Simulation summary

Within DFT (LDA), hexagonal ScPdGa (P-6m2) is found to have a ΔEf of -0.87 eV/atom.
tetragonal Cu2GaAlSe4 (I-42m) was studied in B1WC, where its calculated bandgap energy equals 1.36 eV. Experimentally, CuAl0.5Ga0.5Se2 (alloy) has a band gap of 2.21 eV (single crystal, 10 K, from A exciton series, wavelength-modulated reflectivity).
Within DFT-PBEsol, MgPb2Se3 (P-3m1) (-1.2% biaxial strain in the (0001) plane) is found to have a lowest optical-branch frequency at the BZ center (negative for an imaginary mode) of 50.81 cm^-1, an average lattice thermal conductivity at 300 K of 1.276 W/m·K, a lattice contribution to the thermal conductivity normal to the c axis at 300 K of 1.161 W/m·K, a c-axis lattice thermal conductivity at 300 K of 1.505 W/m·K and a Tr(κL)/3 at 300 K with zero isotopic mass variance of 1.280 W/m·K.
Within DFT (r2SCAN), trigonal BaZnO2 (barium zinc oxide) (P3_121) (-3% uniaxial strain along [1-100]) (remark: without LO-TO splitting) is found to have a highest Γ-point phonon frequency of 645 cm^-1.
Within r2SCAN+SOC, Nb4N3 (R-3m) is found to have an electronic DOS in a window of about ±0.2 eV centered on the Fermi energy of 0.437 states/eV per atom.
Within DFT-PBEsol, cubic Nb2VMo (Fm-3m) is found to have a volume per atom of 15.8 Å³ per atom.
Within PET-OMAD-S (machine-learned potential), Ba2Pd2Ag (C2/m) is found to have a Γ-point frequency of the computational cell's topmost phonon branch of 150.5 cm^-1.
Within hybrid DFT (HSE06), tetragonal HfNb2Mo (P4/mmm) (remark: without LO-TO splitting) is found to have a highest Γ-point phonon frequency of 226 cm^-1.
Within PBEsol+DMFT, Ca3ZnV2O8 (R-3m) is found to have a largest lasting magnetic moment of any d shell in the paramagnetic regime of 0.962 Bohr magnetons and a largest equal-time local magnetic moment of any d shell of 1.528 Bohr magnetons.
orthorhombic Pb3ZnSTeSe2 (Amm2) was studied in DFT (r2SCAN) (remark: doubtful: the cell and its end members may not have kept one structure), where its Pb3ZnSTe3–Pb3ZnSSe3 mixing energy (Amm2 endmembers as reference) equals 29.75 meV atom⁻¹.
orthorhombic CaAg3Ga2 (Cmmm) (+1% biaxial strain in the (001) plane) was studied in MS2, where its electronic DOS in a window of about ±0.2 eV centered on the Fermi energy equals 0.346 states/eV per atom.
Within N12-SX, monoclinic SnO2 (tin(IV) oxide) (P2_1) is found to have a calculated lowest direct band-gap energy E_dir of 3.811 eV. As measured, SnO2 (rutile, P42/mnm) has a band gap of 3.7 eV (0 K).